## GaAlNAs in P3m1, (11-20) face, 5.3 Å thin film
DFT-LDA results
CBM depth below vacuum: 4.33 eV

## ordered Ga0.6Al0.4P in R3m, (11-20) face, 7.7 Å thin film
DFT (PBEsol) results
CBM depth below vacuum: 4.36 eV

## Ga2Al3As5 in R3m, (11-20) surface, 8.1 Å film
hybrid DFT (HSE06) results
CBM depth below vacuum: 3.87 eV

## rutile TiO2, (001) face, 8.8 Å thin film
DFT-LDA results
CBM depth below vacuum: 4.15 eV
experimental value: TiO2 (rutile, P42/mnm): electron affinity = 3.9 eV (approximate)